Calculated properties

r²SCAN+rVV10 predicts that Na at an interstitial site in ordered GeSe<sub>0.75</sub>S<sub>0.25</sub> [No. 2] (an ordered alloy) has a Bader charge of the Na atom (defect charge +1) of 0.82 e.